compound & space group & case & functional & remark & result \\
\hline
WHg$_{2}$TlF$_{6}$ (0 1 0) surface & Immm & 7.8 Å film & HSE06 & doubtful: it includes the strain energy of another functional's geometry & γ$_{surf}$ 0.01 J/m² \\
Ca6HfS8 & Fm-3m & - & PBEsol & - & G$_{H}$ 36.61 GPa; aggregate Young's modulus Y (VRH) 89.90 GPa; elastic constant C$_{11}$ 119.9 GPa; elastic constant C$_{12}$ 22.58 GPa; elastic constant C$_{44}$ 30.24 GPa; ν$_{H}$ 0.228 \\
Pb$_{3}$S$_{2}$Se (1 0 0) surface & Immm & 10.5 Å film & HSEsol+SOC & doubtful: the gap is so narrow that the bands may be crossed or inverted & calculated band gap 0.04 eV \\
ScPdAg (1 0 0) surface & I4mm & 8.5 Å film & r2SCAN & - & work function 3.68 eV \\